Computed values

1. Bi1 Se4 Te1 [P2/m, No. 10]: mTASK near-Fermi-level density of states (DOS, window half-width ≈ 0.2 eV) 0.519 states/eV per atom
2. Te2 Ti1 [P6$_3$mc, No. 186], two-dimensional (2D) nanosheet, 2-layer stack: TM near-Fermi-level density of states (DOS, window half-width ≈ 0.2 eV) 0.451 states/eV per atom
3. Al1 Cr1 (101) surface [P4/nmm, No. 129], d$_{slab}$ = 10.6 Å: DFT-LDA near-Fermi-level density of states (DOS, window half-width ≈ 0.2 eV) 0.710 states/eV per atom
4. Pt2AuSn6 [P-31m], (10-10) surface, 17.3 Å film: DFT-LDA near-Fermi-level density of states (DOS, window half-width ≈ 0.2 eV) 0.463 states/eV per atom
5. Cu1 Ir1 Sr1 Zn1 [R3m, No. 160]: r2SCAN meta-GGA near-Fermi-level density of states (DOS, window half-width ≈ 0.2 eV) 0.425 states/eV per atom, ⟨v$_F$⟩ 5.043 10⁵ m/s
6. Au3 Sn4 (100) surface [C2/m, No. 12], d$_{slab}$ = 7.5 Å: WC near-Fermi-level density of states (DOS, window half-width ≈ 0.2 eV) 0.511 states/eV per atom
7. Ni7 Pt5 (001) surface [C2/m, No. 12], d$_{slab}$ = 16.4 Å: HSE06 hybrid DFT (remark: doubtful: the cells may be in different spin or electronic states, so their differences needn't come from the stated change) near-Fermi-level density of states (DOS, window half-width ≈ 0.2 eV) 0.261 states/eV per atom, spin polarisation near the Fermi level -22.05 %, maximum atom-resolved spin moment 1.421 μ_B
8. YbHgSn [P63mc]: HSEsol (remark: doubtful) near-Fermi-level density of states (DOS, window half-width ≈ 0.2 eV) 0.124 states/eV per atom
9. Cu3 Ni1 (110) surface [P4/mmm, No. 123], d$_{slab}$ = 3.5 Å: DFT (PBEsol) (remark: doubtful) near-Fermi-level density of states (DOS, window half-width ≈ 0.2 eV) 1.020 states/eV per atom
10. Ir1 P1 Zr2 (001) surface [P2$_1$/m, No. 11], d$_{slab}$ = 7.1 Å: BEEF-vdW near-Fermi-level density of states (DOS, window half-width ≈ 0.2 eV) 0.512 states/eV per atom
11. Mg1 Pd1 Sr1 (100) surface [Pnma, No. 62], d$_{slab}$ = 7.5 Å: DFT (PBEsol) near-Fermi-level density of states (DOS, window half-width ≈ 0.2 eV) 0.413 states/eV per atom
12. Ga2 Mg1 Zn6 (010) surface [Immm, No. 71], d$_{slab}$ = 11.1 Å: r2SCAN meta-GGA near-Fermi-level density of states (DOS, window half-width ≈ 0.2 eV) 0.315 states/eV per atom
13. Ir5 Mo1 (110) surface [C2/m, No. 12], d$_{slab}$ = 10.4 Å: rev-vdW-DF2 near-Fermi-level density of states (DOS, window half-width ≈ 0.2 eV) 1.037 states/eV per atom
14. C1 N4 Zr5 [Immm, No. 71]: AM05 near-Fermi-level density of states (DOS, window half-width ≈ 0.2 eV) 0.314 states/eV per atom
15. Al1 Cu2 Ti1 (10$\bar{1}$0) surface [P6$_3$/mmc, No. 194], d$_{slab}$ = 10.6 Å: optPBE-vdW near-Fermi-level density of states (DOS, window half-width ≈ 0.2 eV) 0.645 states/eV per atom
16. In1 Mg5 (10$\bar{1}$0) surface [R32, No. 155], d$_{slab}$ = 4.7 Å: HSE06 hybrid DFT near-Fermi-level density of states (DOS, window half-width ≈ 0.2 eV) 0.476 states/eV per atom
17. Mn2Pd3 [I4/mmm], (101) surface, 9.0 Å film: r2SCAN+rVV10 (remark: not the ground state) near-Fermi-level density of states (DOS, window half-width ≈ 0.2 eV) 0.372 states/eV per atom, spin polarisation near the Fermi level -22.57 %, maximum atom-resolved spin moment 4.408 μ_B
18. Nb1 Ni2 Pt6, thin (100)-oriented layer, ~11 Å thick, indexed on the ordered crystal's axes: DFT (PBEsol) near-Fermi-level density of states (DOS, window half-width ≈ 0.2 eV) 0.925 states/eV per atom
19. YRu2CP [Cmcm], (100) surface, 5.6 Å film: HSE03 near-Fermi-level density of states (DOS, window half-width ≈ 0.2 eV) 0.552 states/eV per atom
20. Ag1 Mg1 Sr1, thin (100)-oriented layer, ≈8-Å-thick layer with the outermost Ag substituted by Cu, indices in the ordered crystal's lattice basis: r2SCAN meta-GGA (remark: doubtful) near-Fermi-level density of states (DOS, window half-width ≈ 0.2 eV) 0.556 states/eV per atom
21. Co1 Ge1 Zr1 (001) surface [P4/nmm, No. 129], d$_{slab}$ = 6.4 Å: DFT-LDA near-Fermi-level density of states (DOS, window half-width ≈ 0.2 eV) 1.101 states/eV per atom, spin polarisation near the Fermi level 0.29 %, maximum atom-resolved spin moment 0.103 μ_B
22. BaAg2Al, (11-20) film, about 11 Å thick (on the ordered crystal's own axes), with Cu for the outermost Ag: BLYP near-Fermi-level density of states (DOS, window half-width ≈ 0.2 eV) 0.698 states/eV per atom
23. Al2 Ca1 Zn2 (100) surface [I4/mmm, No. 139], d$_{slab}$ = 8.2 Å: HISS (remark: doubtful) near-Fermi-level density of states (DOS, window half-width ≈ 0.2 eV) 0.371 states/eV per atom
24. La3IrNi2Sn3 [P-62m], (10-10) surface, 6.4 Å film: r2SCAN+rVV10 near-Fermi-level density of states (DOS, window half-width ≈ 0.2 eV) 0.654 states/eV per atom